{"formula": "B-Nb2O5", "case": "Bi-for-Nb substitution, μ_i = μ_i(pure element) for every species", "xc": "HSE06", "remark": "a hybrid suits this metal reservoir poorly; not checked against measurements", "formation energy with Fermi level in mid gap [eV]": 7.83, "most stable charge with Fermi level in mid gap [e]": 0.00, "formation energy with Fermi level at valence band top (charge +1) [eV]": 7.10, "formation energy with Fermi level at valence band top (charge 0) [eV]": 7.83, "formation energy with Fermi level at valence band top (charge -2) [eV]": 12.31}
{"formula": "single Ir atom adsorbed on monolayer MoTe2", "xc": "r2SCAN+rVV10", "remark": "this method missed its lab check on metal adatoms", "adsorption energy from the free atom (negative if bound) [eV]": -3.437}
{"formula": "surface step Ti(CH3)Cl3* + H* → Ti(CH3)Cl2* + HCl* on the Si/Ti-terminated (0001) face of Ti5Si3", "xc": "rev-vdW-DF2", "remark": "this method missed its lab check; the program warned about an electronic state; probably too high; no saddle, and the path may rise further", "energy of the proposed path's top above the separately adsorbed reactants [eV]": 3.39}
{"formula": "Si0.5Ge0.5(100)(2×1) with two Cl per dimer (one on each atom)", "case": "etch step (*Ge)GeCl3 + HCl(g) → *GeH + GeCl4(g) (HCl breaking the last Ge-Ge back bond; once the site has reacted with 2 Cl2), at the Ge initially coordinated to three Cl (2.17, 2.17, 2.18 Å) and one Ge (2.57 Å), cleavage of its 2.57 Å bond, 1.22 nm² surface cell", "xc": "rev-vdW-DF2//r2SCAN+rVV10", "remark": "r2SCAN+rVV10 missed its lab check on barriers; includes the strain of a crowded layer; one random arrangement of the alloy", "activation barrier (from the adsorbed state) [eV]": 0.62, "transition-state energy (relative to the separated reactants) [eV]": 0.42, "overall barrier (largest rise from any state to a later one, desorption included) [eV]": 0.62}
{"formula": "HfO4Zr", "sg": "Pc, no. 7", "case": "Al-for-Hf substitution next to a F-for-O substitution, polar orthorhombic phase, Hf and Zr in alternate (001) planes, charge +1, spin 1/2, on the O site with 2 Hf and 1 Zr at a mean 2.11 Å, about C1 symmetry, nucleus: O with 2 Hf at 2.01 to 2.20 Å and 1 Zr at 2.16 Å, 2.72 Å from the atom with the most spin", "xc": "HSE06", "remark": "a lower, rearranged state exists", "net p spin on the atom (in its PAW sphere) [electrons]": 0.028}
{"formula": "hydrogen interstitial (H_i) in amorphous In-Zn oxide with In:Zn = 5:1", "case": "sample #7, 174 atoms", "xc": "r2SCAN + transition-state theory", "remark": "a learned potential made the glass; the activation energy is too high, to judge by measurements", "log10 of the defect's diffusivity in cm²/s (charge +1, at 200 °C)": -13.7, "log10 of the defect's diffusivity in cm²/s (charge +1, at 300 °C)": -11.7, "log10 of the defect's diffusivity in cm²/s (charge +1, at 400 °C)": -10.2}
{"formula": "BiSbTe3", "sg": "P2/m", "case": "Mg on Bi's site, an ordered alloy", "xc": "HSE06 + a hydrogenic model with r2SCAN's band mass", "remark": "an unsure finite-size correction; spin-orbit coupling matters here, and is left out; this method missed its lab check", "transition level above valence band (0/-1) [eV]": 0.00, "transition level below conduction band (0/-1) [eV]": 0.63}
{"formula": "amorphous indium-gallium oxide (2:1 In:Ga)", "case": "In atom (neighbours O at 2.11, 2.20, 2.38, 2.39, 2.48 and 2.60 Å; H at 1.75 Å; nearest metal In at 3.06 Å; 1.75 Å from the defect) at interstitial H (charge -1; as H on metal; nearest metals In at 1.7 Å, Ga at 2.6 Å, In at 2.8 Å, In at 3.0 Å and In at 3.4 Å)", "xc": "LAK ΔSCF on r2SCAN geometries", "remark": "not checked against measurements; a learned potential made the glass; usually not the lowest form at this charge; includes a lasting rearrangement of the glass; without the cell's charged background, about 0.2 eV higher per unit of positive charge", "core-level In 3d binding-energy shift (relative to its element's mean in the defect-free film) [eV]": 0.09}
{"formula": "Ge-I", "case": "substitutional Mo atom, lowest formation energy configuration for each q", "xc": "HSE06", "isotropic principal value of the elastic dipole (positive if it expands the crystal) (charge 0) [eV]": 2.1}
{"formula": "amorphous InGaZnO4 with a low mass density of 5.24 g cm⁻³", "case": "Zn atom (neighbours O at 1.93, 1.94 and 1.98 Å; H at 1.71 Å; nearest metal Zn at 2.87 Å; 1.71 Å from the defect) at an O vacancy holding one H (charge 0; as H on metal; the missing O was bonded to 2 Ga and 1 Zn; nearest metals Zn at 1.6 Å, Ga at 1.9 Å, Ga at 2.7 Å, Zn at 2.8 Å and Zn at 3.6 Å)", "xc": "LAK on r2SCAN geometries", "remark": "not checked against measurements; a learned potential made the glass; the isotropic part lacks core polarization; this form is never the stable one in HSE06", "isotropic ⁶⁷Zn hyperfine coupling [MHz]": 24.1, "principal ⁶⁷Zn hyperfine value (smallest in size) [MHz]": 21.6, "principal ⁶⁷Zn hyperfine value (middle in size) [MHz]": 22.4, "principal ⁶⁷Zn hyperfine value (largest in size) [MHz]": 28.4}
{"formula": "cubic O3Y2", "sg": "Ia-3, no. 206", "case": "Cl-for-O substitution, spin state with total moment 0 μB for defect charge +1 and 1 μB for defect charge 0", "xc": "HSE06", "remark": "the host also self-traps holes; such values missed their lab check", "emission width at 0 K (hole capture at charge 0) [eV]": 0.55}
{"formula": "alpha-GeSe", "sg": "Pnma", "case": "interstitial Pd", "xc": "HSE06", "distance from the Pd atom to its nearest neighbour, Ge (charge +2) [Å]": 2.37, "distance from the Pd atom to its nearest neighbour, Ge (charge +1) [Å]": 2.39, "distance from the Pd atom to its nearest neighbour, Ge (charge 0) [Å]": 2.40}
{"formula": "a single Al adatom at an A step (with a square microfacet), with W in every second site of its edge, of Al(111)", "xc": "transition-state theory on r2SCAN+rVV10 with PBEsol's prefactor", "remark": "this method missed its lab check on barriers; the search for paths was incomplete; the adatom is metastable, as it's lower once it enters or rearranges the surface; probably depends on the cell's size; the slab's magnetism may be an artefact; the added element's arrangement is assumed", "rate per path of hopping along the step's foot (25 °C) [s⁻¹]": 4.9e-05, "rate per path of hopping along the step's foot (100 °C) [s⁻¹]": 0.13, "rate per path of hopping along the step's foot (250 °C) [s⁻¹]": 1100, "rate per path of hopping along the step's foot (400 °C) [s⁻¹]": 170000}
{"formula": "diamond (C)", "case": "substitutional Be atom next to interstitial C, charge -1, spin 1/2, about C1 symmetry, nucleus: C with 4 C at 1.44 to 1.57 Å, 2.26 Å from the atom with the most spin", "xc": "HSE06", "remark": "this charge is never the stable one", "isotropic ¹³C hyperfine coupling a [MHz]": 68.1, "axial ¹³C hyperfine coupling b (A∥ = a + 2b) [MHz]": 5.58, "net spin on the atom (in its Voronoi cell) [electrons]": 0.043, "net s spin on the atom (in its PAW sphere) [electrons]": 0.010, "net p spin on the atom (in its PAW sphere) [electrons]": 0.027}
{"formula": "amorphous In-Ga-Zn oxide (In:Ga:Zn = 1:3:6)", "case": "Zn atom (bonded to 4 O at 1.89 to 2.10 Å) (the lower in coupling of 2 such), defect-free, quenched sample 8", "xc": "r2SCAN with semicore states", "remark": "such values missed their lab check; a learned potential made the glass", "quadrupole coupling C_Q of ⁶⁷Zn [MHz]": -18.4}
{"formula": "amorphous In-Zn oxide (In:Zn = 2:1)", "case": "Zn atom (bonded to 4 O; 3.00 Å from the defect) at interstitial H (charge -1; as a hydroxyl; nearest metals In at 2.4 Å, In at 2.5 Å, Zn at 2.6 Å, In at 2.7 Å and In at 2.8 Å)", "xc": "HSE06 on r2SCAN geometries", "remark": "such values missed their lab check; a learned potential made the glass; it may ionize in a larger cell; metals trap two of the electrons, and in HSE06 such forms are almost never as stable as charge +1; includes a lasting rearrangement of the glass; the sign means little, as η is near 1", "quadrupole coupling C_Q of ⁶⁷Zn [MHz]": 21.6}
{"formula": "the reaction MoO2(acac)2* → MoO2(CH3C(O)CHC(CH2)O)(acac)* + H* on Mo(321) precovered with 5.4 Si per nm²", "case": "1.67 nm² cell, acac: acetylacetonate", "xc": "optB88-vdW//rev-vdW-DF2", "remark": "the same calculation in rev-vdW-DF2 missed its lab check on clean surfaces' barriers", "activation barrier from the adsorbed reactant [eV]": 0.69, "energy of the transition state relative to the gas-phase reactant [eV]": -3.41}
{"formula": "ZrSi2", "sg": "Cmcm", "case": "free-standing 0.99 nm thick (010) film, 6 atomic layers, both faces Si-terminated and cut 2.14 Å above the next Zr layer", "xc": "RPBE on rescaled r2SCAN geometries", "remark": "not checked against measurements", "excess energy over the bulk crystal (0 K, surplus atoms referred to diamond Si) [eV/atom]": 0.386, "excess energy per nominal surface area (0 K, surplus atoms referred to diamond Si) [J/m²]": 1.81}
{"formula": "α-BW", "sg": "I4_1/amd, no. 141", "xc": "PBEsol + Boltzmann transport", "remark": "the same calculation in r2SCAN missed its lab check", "phonon-limited resistivity at 373 K (along a) [μΩ cm]": 18.2, "phonon-limited resistivity at 373 K (along c) [μΩ cm]": 24.9, "phonon-limited resistivity at 373 K (averaged over directions) [μΩ cm]": 20.0}
{"formula": "amorphous mixed oxide of indium, gallium and zinc in the atomic proportions 1:4:1", "case": "O atom (bonded to 3 Ga; 2.55 Å from the defect) at interstitial H (charge -1; as H on metal; nearest metals Zn at 1.6 Å, Ga at 1.8 Å, Ga at 2.4 Å, Ga at 2.8 Å and Ga at 2.9 Å)", "xc": "LAK on r2SCAN geometries", "remark": "such values missed their lab check; a learned potential made the glass; usually not the lowest form at this charge; includes a lasting rearrangement of the glass", "quadrupole coupling C_Q of ¹⁷O [MHz]": 6.11}
{"formula": "bulk ZnO (P63mc) in which germanium occupies 6.25% of the zinc positions (impurity density 2.6×10²¹ cm⁻³)", "case": "neutral dopants repeated periodically, r2SCAN lattice constants of the undoped host, site symmetry m (C_s), SOC neglected", "xc": "TASK on r2SCAN geometries", "remark": "not checked against measurements; the conduction band edge is ill-defined", "shift on doping of the lowest level into which the conduction band edge splits [eV]": -1.678, "spectral weight of the lowest level into which the conduction band edge splits [%]": 20, "shift on doping of the second-lowest level into which the conduction band edge splits [eV]": 0.770, "spectral weight of the second-lowest level into which the conduction band edge splits [%]": 66}
{"formula": "acid ionization [Mn(C2O4)(H2O)4](aq) ⇌ H⁺(aq) + [Mn(C2O4)(OH)(H2O)3]⁻(aq)", "case": "ligand, in any protonation state: oxalate", "xc": "LC-ωPBE-D3(BJ)/SMD//B3LYP-D4 with no outer waters and a literature proton hydration energy", "remark": "the same calculation in ωB97M-V/SMD missed its lab check; the method's mean absolute error on like measurements is 4.1 log units", "pKa at 25 °C": 14.1}
{"formula": "amorphous In-Ga-Zn oxide (In:Ga:Zn = 2:1:2)", "case": "O atom (bonded to 2 In and 1 Zn at 1.97 to 2.09 Å), defect-free, quenched sample 6", "xc": "r2SCAN with semicore states", "remark": "such values missed their lab check; a learned potential made the glass", "quadrupole coupling C_Q of ¹⁷O [MHz]": 4.29}
{"formula": "Ga DB (N_3 back-bonds) with added Cl, Si3N4 on polar Al0.25Ga0.75N, near-interface", "case": "0.6 Å from interface 1 on the Al0.25Ga0.75N side, metal-face Al0.25Ga0.75N(0001) in contact with Si3N4", "xc": "HISS", "remark": "one site in one model; the site was built around H, so may be tight; a lower structure may be missing; the passivant also bonds to other atoms; not checked against measurements", "binding energy (positive if bound) relative to a free Cl atom (charge 0 before and after) [eV]": 3.61, "binding energy (positive if bound) relative to a free Cl atom (Fermi level at mid-gap of Al0.25Ga0.75N) [eV]": 2.54}
{"formula": "TaN", "sg": "P-62m", "case": "Fe on Ta's site, the lowest of the inequivalent sites", "xc": "r2SCAN", "Bader charge of Fe [e]": 0.90, "magnetic moment of Fe [μB]": 3.24, "relaxation volume [Å³]": -2.4, "shortest Fe-N distance [Å]": 2.01}
{"formula": "wurtzite AlN", "sg": "P63mc", "case": "Ga on Al's site next to Li on Al's site, charge -2, atom: Ga with 4 N at 1.88 to 1.98 Å, part of the defect", "xc": "HSE06 ΔSCF on r2SCAN geometries", "remark": "such values missed their lab check, which had only other elements", "core-level Ga 2p binding-energy shift (relative to Ga on Al's site at charge 0) [eV]": -1.17}
{"formula": "OH-terminated α-cristobalite SiO2(101) with 4.9 single Si-OH groups per nm²", "case": "band of the symmetric O-C stretch of CH bonded to two O (one mode per cell) at the reacting site after the step O-Ru(C5H5)* + HCOOH → O-Ru(O2CH)* + CpH (earlier: RuCp2 binds at O-H and loses Cp as CpH), computational cell 1.6 nm² in area", "xc": "PBEsol", "remark": "the product may have lower forms", "mean length of the stretching bonds [Å]": 1.278}
{"formula": "clean (100) surface of TiN", "case": "C atom (bonded to 3 H and C; one of 4 alike) of intact adsorbed Si(OEt)4, adsorbate coverage of 0.86 per nm²", "xc": "r2SCAN ΔSCF on r2SCAN+rVV10 geometries", "remark": "not checked against measurements; the hole is probably overscreened in this small cell", "core-level C 1s binding-energy shift (relative to C bonded to 3 H and C in gaseous Si(OEt)4, after adding the adsorbate-free surface's work function) [eV]": -1.48, "final-state (screening) part of the C 1s shift (relative to C bonded to 3 H and C in gaseous Si(OEt)4, after adding the adsorbate-free surface's work function) [eV]": -1.92}
{"formula": "NO adsorbed on PF3-precovered Rh(111) with 3.0 PF3 per nm²", "case": "slab area 1.01 × 10⁻¹⁴ cm² per cell", "xc": "r2SCAN+rVV10//rev-vdW-DF2", "remark": "the same calculation in rev-vdW-DF2 missed its lab check on clean surfaces; the slab's lower magnetic state isn't used", "adsorption energy (negative if bound) [eV]": -2.75, "change in adsorption energy from the clean surface (positive if weaker) [eV]": 0.01}
{"formula": "baddeleyite-type HfO2", "case": "F-for-O substitution next to a Sc-for-Hf substitution, charge -1, spin 1/2, on the O site with 3 Hf at a mean 2.08 Å, about C1 symmetry, nucleus: Hf with 7 O at 2.05 to 2.24 Å, 3.39 Å from the atom with the most spin", "xc": "PBEsol on HSE06 geometries", "remark": "hardly checked against measurements for such a metal; the orbital term is left out, and may be large; the isotropic part lacks core polarization", "isotropic ¹⁷⁷Hf hyperfine coupling a [MHz]": 16.7, "axial ¹⁷⁷Hf hyperfine coupling b (A∥ = a + 2b) [MHz]": -1.19}
{"formula": "hydrogenated amorphous silicon carbonitride (SiCN:H) with 21% H (modelled as Si46N32C26H28)", "case": "reaction Si-H + H2 → Si-H + H2 of one molecule with one Si-H bond, at one 1.49 Å bond picked as typical, with the attacked Si bonded to 1 H, 1 N and 2 C, and the leaving H to 1 Si", "xc": "r2SCAN on r2SCAN+rVV10 geometries", "remark": "not checked against measurements; the glass is a bond-switching model; this glass's gap and easiest reactions may be those of defects", "energy of the molecule beside the bond before it reacts (relative to the free gas and the empty glass) [eV]": 0.24}
{"formula": "HF-adsorbed β-Si3N4(0001) (rearranged, initially clean, 4.7 molecules/nm²)", "case": "periodic surface cell, 1.50 nm² in area", "xc": "RPBE//r2SCAN+rVV10", "remark": "a rebuilt layer, which a real surface needn't reach", "shift of the vacuum level from the unmodified surface (against the potential deep in the slab) [eV]": -0.24}